DFT results

We ran r2SCAN ΔSCF on r2SCAN+rVV10 geometries on a surface Ir atom (bonded to H and 9 Ir, and to C of the adsorbate; 1.2 Å below the adsorbate-free surface's top heavy atom) beside intact adsorbed CH2 on Ir(111) with one fcc-bound O atom per four top-layer Ir atoms (2×2 periodicity) (at a coverage of 0.98/nm²) (remark: partly dissociated, with a bond stretched by over 18%; at best metastable, as a reacted form is lower) and found that its core-level Ir 4f7/2 binding energy (from the Fermi level, calibrated to one measured line) is 60.56 eV, its core-level Ir 4f7/2 binding-energy shift (relative to the substrate's own line) is -0.25 eV, its initial-state part of the Ir 4f7/2 shift (relative to the substrate's own line) is -0.39 eV and its final-state (screening) part of the Ir 4f7/2 shift (relative to the substrate's own line) is 0.14 eV.